Simulation summary

rMGGAC predicts that MgGa2Se4 (magnesium gallium selenide) (P-42m, tetragonal) (remark: doubtful: the run may have ended in a false, metastable or unconverged electronic or spin state) has a hole mass (harmonic mean over directions) of 0.965 m_e.

PBEsol predicts that MgInAlTe4 (I-4, tetragonal) has a hole mass (harmonic mean over directions) of 0.278 m_e, a shear modulus (Hill average) of 14.88 GPa, a Young's modulus (Hill average) of 37.75 GPa, an elastic constant C11 of 38.35 GPa and an elastic constant C12 of 20.75 GPa.

rVV10 gives GaBrI2 (Cm) a hole mass (harmonic mean over directions) of 1.001 m_e, a shear modulus (Hill average) of 6.57 GPa, a Young's modulus (Hill average) of 16.93 GPa and a Poisson's ratio (Hill average) of 0.289.

r²SCAN predicts that SnC2N4 (Pn-3m, cubic) (remark: doubtful) has a hole mass (harmonic mean over directions) of 1.923 m_e.

r²SCAN predicts that BaSrB2Se5 (P1, triclinic) has a hole mass (harmonic mean over directions) of 0.863 m_e.

r2SCAN+D4+SOC predicts that InCu2PSe4 (I-42m, tetragonal) (remark: doubtful: the gap is so narrow that the bands may be inverted) has a hole mass (harmonic mean over directions) of 2.076 m_e.

PBEsol gives LaAuS2 (R-3m, rhombohedral) a hole mass (harmonic mean over directions) of 0.646 m_e, an elastic constant C11 of 63.94 GPa, an elastic constant C12 of 35.90 GPa, an elastic constant C13 of 49.74 GPa and an elastic constant C33 of 126.0 GPa.

LDA predicts that Li2TiTeO6 (Fm-3m, cubic) (remark: doubtful) has a hole mass (harmonic mean over directions) of 1.362 m_e.